First-principles data

r2SCAN run on In2Sc6N (Fm-3m, no. 225) finished: Poisson's ratio (Hill) = 0.237, longitudinal sound speed in the polycrystalline material = 5.654 km s⁻¹, transverse elastic wave velocity in the polycrystal = 3.319 km s⁻¹, θD^el = 401.2 K
rSCAN run on AlFe5Ti6 (Immm, no. 71), external pressure of 12 GPa finished: theoretical bandgap = 0.00 eV
PBEsol run on Rb2SrCaAsP (Pm), +3% uniaxial strain along [100] finished: me* = 0.23 m_0
PBEsol+D3(BJ) run on C4F6 (R-3m, no. 166), (0001) in-plane biaxial strain of +3% finished: strain energy per atom = 3.163 meV per atom, direction-averaged in-plane stress σip (positive for tension) = 1.277 GPa
PBEsol run on SnCu14Mn (P4/mmm, no. 123) finished: heat of formation = 0.05 eV/atom
vdW-DF-C09 run on GaAlHf6N (P3m1, no. 156), fixed Hf6InGaN cell finished: electronic DOS in a window of about ±0.2 eV centered on the Fermi energy = 0.948 states/eV per atom
PBEsol run on Ga2In5P6As (R3m, no. 160) finished: a-axis length = 4.088 Å, unit-cell parameter c = 70.39 Å, mass density = 4.764 g/cm^3, average distance from each atom to its closest neighbor = 2.479 Å
r2SCAN run on Au5PtPdFe (Pmm2, no. 25) (remark: not the ground state) finished: heat of formation = 0.02 eV/atom
LDA run on SnCaC2O6 (R-3, no. 148) finished: heat of formation = -2.10 eV/atom
PET-OMat-S (machine-learned potential) run on Zn2CuMgSe4 (I-42m, no. 121), under uniaxial strain of -1% in the [100] direction finished: strain energy per atom = 0.176 meV per atom, applied uniaxial stress (σ > 0 for tension) = -0.254 GPa
HSE06 run on NbMn2Te6 (C2/m), +1.6% biaxial strain in the (010) plane, other dimensions held finished: magnetic moment per atom = 0.78 Bohr magnetons per atom
SevenNet-0 (machine-learned potential) run on ordered Mg0.5Cd0.5S0.5Se0.5 (R3m, no. 160) finished: heat of formation = -0.98 eV/atom
r²SCAN+rVV10 run on C6H12N2PdS4 (P-1), -3% biaxial strain in the (100) plane finished: hole effective mass mh* harmonically averaged over directions = 2.488 m_0, strain energy per atom = 1.317 meV per atom, direction-averaged in-plane stress σip (positive for tension) = -0.498 GPa
PBEsol run on Au7PdCu (P312, no. 149) finished: electronic DOS in a window of about ±0.4 eV centered on the Fermi energy = 0.327 states/eV per atom
mBEEF run on Cd2Pb3S3Te2 (R3m, no. 160), under uniaxial strain of +1.5% in the [1-100] direction finished: theoretical bandgap = 0.80 eV
HSE06+D3 run on C4H6O2S2 (P-1, no. 2) finished: theoretical bandgap = 3.85 eV